DFT results

compound  symmetry  case  experiment  theory  remark  result
MoTaSe₄  P-6m2  (0001) in-plane biaxial strain of -1.2%  -  rev-vdW-DF2  -  theoretical energy band gap 0.00 eV
Ga₄PAsSb₂  P1  -  -  PBE  -  formation enthalpy -0.22 eV/atom
Ga3As2Sb  I-4m2  -  -  r2SCAN  -  θD from elastic constants 316.2 K
TaNbC  P3m1  -  -  SevenNet-l3i5 (machine-learned potential)  -  lowest ω_opt(Γ) (< 0 if imaginary) 148.4 1/cm
Ir₃LaGe₂  P6/mmm  [1-100] axis strained uniaxially by +1.5%  -  r2SCAN  without LO-TO splitting  top zone-centre optical mode 267 1/cm
Bi₂Cd₂AuAg  R3m  (0001) in-plane biaxial strain of -0.5%  -  PBE  -  DOS within ~0.2 eV of EF 0.366 states/eV per atom; strain energy 0.279 meV per atom; mean biaxial stress (tension positive) -0.286 GPa
MnZnS2  Cm  +2% biaxial strain in the (010) plane, other dimensions held  -  PBEsol  -  average nearest-neighbour interatomic distance 2.338 angstrom; shortest center-to-vertex distance in the Zn coordination polyhedron 2.346 angstrom; longest Zn bond length in the first coordination shell 2.364 angstrom
TeMoO6  Pmm2  on the lattice of WMoO6  -  PBEsol  doubtful  DOS within ~0.2 eV of EF 0.096 states/eV per atom
W₃Ti  C2/m  [010] axis strained uniaxially by -2%  -  PBEsol  -  average volume per atom 15.5 Å3/atom
Cu₂LaBaO₆  P4/mmm  -  -  PBE  -  formation enthalpy -1.65 eV/atom
GaNO4  P3221  -  -  SevenNet-l3i5 (machine-learned potential)  -  compression modulus 76 GPa
Cu₂PtCo  Pmmm  using the CoPtNi₂ cell parameters  -  WC  -  theoretical energy band gap 0.00 eV
In₃ScN₄  Pm  -  -  LDA  -  theoretical minimum vertical band gap 0.695 eV
AlGaAsSb  P3m1  -  -  r2SCAN  -  me* 0.16 mₑ
ScLuSi₂O₇  C2  -  -  PBE  -  orientationally averaged effective hole mass (harmonic average) 2.979 mₑ; G_VRH 67.56 GPa; polycrystalline Young's modulus (Hill) 176.1 GPa; Hill-averaged Poisson ratio 0.303; vL (polycrystal) 7.088 km/s
SnInTe₂  P4/mmm  (001) in-plane biaxial strain of +0.5%  -  r2SCAN  without LO-TO splitting  top zone-centre optical mode 99 1/cm
tetragonal BIT  -  relaxed from Fmmm  -  r2SCAN  -  ΔE relative to I4/mmm 0.00 meV per atom
Sr₂OF₂  Cmmm  -  -  LAK  doubtful  orientationally averaged effective hole mass (harmonic average) 3.193 mₑ
AsBNP  P3m1  -  -  PBEsol  doubtful: the cell is unstable against strain in DFT  C11 146.0 GPa; C12 21.76 GPa; C13 34.80 GPa; C33 63.63 GPa; C44 -27.55 GPa
HfZrS4  -  sheet, +3% biaxial strain in its plane  -  WC  doubtful  me* 0.62 mₑ
Co₄MoHf  F-43m  -  -  PBE  -  DOS within ~0.2 eV of EF 1.616 states/eV per atom
FeCu₂H₆  Fm-3m  -  -  PBE  -  density 5.457 g cm⁻³; average nearest-neighbour interatomic distance 1.705 angstrom; lattice constant a 6.127 angstrom; mean Cu-site bond distance (CN = 12) 2.167 angstrom
NbHf₄  P-3m1  under 0.5 GPa  -  LDA  -  theoretical energy band gap 0.00 eV
MnV₃  Cmmm  [001] axis strained uniaxially by +2.4%  -  PBE  -  average volume per atom 12.7 Å3/atom
Cd₄SSe₂Te  Cm  -  -  PBE  -  average volume per atom 30.0 Å3/atom
Ba2SnTiO6  P4/mmm  +1% uniaxial strain along [100], other dimensions held  -  PBEsol  -  theoretical minimum vertical band gap 2.043 eV
ZnTe  F-43m  -  bulk modulus = 51 GPa (cubic ZnS type, mean cation polyhedral modulus, equals crystal's by symmetry)  PBE  -  compression modulus 44 GPa
Zr2FePt3  R-3m  +1.8% shear strain between [0001] and [1-100]  -  PBEsol  -  average nearest-neighbour interatomic distance 2.671 angstrom; shortest center-to-vertex distance in the Zr coordination polyhedron 2.933 angstrom; longest Zr bond length in the first coordination shell 3.192 angstrom
NbTaP₂  P-6  -  -  PBE  doubtful: it includes the strain energy of another functional's geometry  formation enthalpy -0.44 eV/atom
TlCu₂S₂  I4/mmm  -  -  PBEsol  -  DOS within ~0.2 eV of EF 0.534 states/eV per atom
In₃PAs₂  P3m1  -  -  r²SCAN+rVV10  -  average volume per atom 27.2 Å3/atom
GaInSe₂  -  atomically thin sheet, in-plane εxx = εyy = +2%  -  HSE06@PBE  -  E_vac − E_CBM 4.08 eV